Calculated properties

1. Sr2NiCu (R3m): DFT-PBEsol elastic constant C33 33.86 GPa, elastic constant C44 5.46 GPa, Poisson's ratio (Hill average) 0.310, longitudinal speed of sound in a polycrystal 3.127 km/s, transverse speed of sound in a polycrystal 1.640 km/s, elastic Debye temperature 178.2 K
2. NbWSSe3 (P3m1): GFN1-xTB (tight binding) elastic constant C33 96.48 GPa, elastic constant C44 2.19 GPa, Poisson's ratio (Hill average) 0.373